DFT results

When YCo2Si2 (P4/nmm) is calculated with phonons alone in r2SCAN, at 300 K, the electron MFP at 300 K from r²SCAN is 2.6 nm.

We ran phonons alone in r2SCAN, at 300 K on NiCu2Al6 (I4/mmm) and found that its electron MFP at 300 K from r²SCAN is 18.7 nm.

We ran phonons alone in r2SCAN, at 300 K on rhombohedral Ti4SiN3 (R-3m) and found that its electron MFP at 300 K from r²SCAN is 4.0 nm.

We ran phonons alone in r2SCAN, at 300 K on Ti2Be2C3 (R-3m) and found that its electron MFP at 300 K from r²SCAN is 20.2 nm.

When orthorhombic intermetallic Hf3RuOs2 (Cmmm) is calculated with phonons alone in r2SCAN, at 300 K, the electron MFP at 300 K from r²SCAN is 65.0 nm.

When monoclinic Ti3CN2 (C2/m) is calculated with phonons alone in r2SCAN, at 300 K, the electron MFP at 300 K from r²SCAN is 6.3 nm.

We ran phonons alone in r2SCAN, at 300 K on monoclinic CsTaMoReTe3 (P2_1/m) and found that its electron MFP at 300 K from r²SCAN is 3.8 nm.

When rhombohedral Mg3Zr8N11 (magnesium zirconium nitride) (R-3m) is calculated with phonons alone in r2SCAN, at 300 K, the electron MFP at 300 K from r²SCAN is 3.9 nm.

When rhombohedral K2Na2Ta3WO12 (R3m) is calculated with phonons alone in r2SCAN, at 300 K, the electron MFP at 300 K from r²SCAN is 7.6 nm.

We ran phonons alone in r2SCAN, at 300 K on hexagonal TiVOs6B16 (titanium vanadium osmium boride) (P-6m2) and found that its electron MFP at 300 K from r²SCAN is 12.7 nm.

We ran phonons alone in r2SCAN, at 300 K on CaPt2AuB (I4mm) and found that its electron MFP at 300 K from r²SCAN is 19.7 nm.

We ran phonons alone in r2SCAN, at 300 K on orthorhombic ScIn2S4 (scandium indium sulfide) (Imma) and found that its electron MFP at 300 K from r²SCAN is 1.9 nm.

When cubic intermetallic Sc2IrZn (Fm-3m) is calculated with phonons alone in r2SCAN, at 300 K, the electron MFP at 300 K from r²SCAN is 7.0 nm.

When tetragonal Sc4HfN5 (scandium hafnium nitride) (I4/m) is calculated with phonons alone in r2SCAN, at 300 K, the electron MFP at 300 K from r²SCAN is 18.5 nm.

We ran phonons alone in r2SCAN, at 300 K on trigonal Zr2NbBeB5 (zirconium niobium beryllium boride) (P3m1) and found that its electron MFP at 300 K from r²SCAN is 38.6 nm.

We ran phonons alone in r2SCAN, at 300 K on VOs3BeB7 (P63mc) and found that its electron MFP at 300 K from r²SCAN is 8.8 nm.

We ran phonons alone in r2SCAN, at 300 K on rhombohedral Ti7Cd3C4 (titanium cadmium carbide) (R-3m) and found that its electron MFP at 300 K from r²SCAN is 7.1 nm.

We ran phonons alone in r2SCAN, at 300 K on trigonal TiV2C3 (titanium vanadium carbide) (P-3m1) and found that its electron MFP at 300 K from r²SCAN is 2.9 nm.

When monoclinic Sc2O (scandium oxide) (C2/c) is calculated with phonons alone in r2SCAN, at 300 K, the electron MFP at 300 K from r²SCAN is 3.7 nm.

When rhombohedral MgHfAgB3 (magnesium hafnium silver boride) (R-3m) is calculated with phonons alone in r2SCAN, at 300 K, the electron MFP at 300 K from r²SCAN is 25.1 nm.

When rhombohedral intermetallic SrCuZn2 (R-3m) is calculated with phonons alone in r2SCAN, at 300 K, the electron MFP at 300 K from r²SCAN is 6.8 nm.

When cubic intermetallic ScNiZnSn (F-43m) is calculated with phonons alone in r2SCAN, at 300 K, the electron MFP at 300 K from r²SCAN is 3.9 nm.

We ran phonons alone in r2SCAN, at 300 K on Ni3PtZn4 (P4/mmm) and found that its electron MFP at 300 K from r²SCAN is 28.3 nm.

When trigonal Mg6HfN2 (magnesium hafnium nitride) (P-3m1) is calculated with phonons alone in r2SCAN, at 300 K, the electron MFP at 300 K from r²SCAN is 15.3 nm.

We ran phonons alone in r2SCAN, at 300 K on monoclinic Sc5HfN5 (scandium hafnium nitride) (C2/m) and found that its electron MFP at 300 K from r²SCAN is 9.8 nm.

We ran phonons alone in r2SCAN, at 300 K on cubic intermetallic Hf4Ni3CuSn4 (P-43m) and found that its electron MFP at 300 K from r²SCAN is 13.2 nm.

When triclinic Sc3ZnAl7Ge (scandium zinc aluminum germanide) (P-1) is calculated with phonons alone in r2SCAN, at 300 K, the electron MFP at 300 K from r²SCAN is 13.8 nm.

We ran phonons alone in r2SCAN, at 300 K on Mg6Pd3Sn (P-3m1) and found that its electron MFP at 300 K from r²SCAN is 13.7 nm.

When Sr2PtCuSb2 (P-6m2) is calculated with phonons alone in r2SCAN, at 300 K, the electron MFP at 300 K from r²SCAN is 9.0 nm.

We ran phonons alone in r2SCAN, at 300 K on rhombohedral Ni4Be3Si2 (nickel beryllium silicide) (R-3m) and found that its electron MFP at 300 K from r²SCAN is 13.0 nm.

When SrCaMgPd2 (Pnma) is calculated with phonons alone in r2SCAN, at 300 K, the electron MFP at 300 K from r²SCAN is 9.2 nm.

We ran phonons alone in r2SCAN, at 300 K on orthorhombic NiP (nickel phosphide) (Pbca) and found that its electron MFP at 300 K from r²SCAN is 7.2 nm.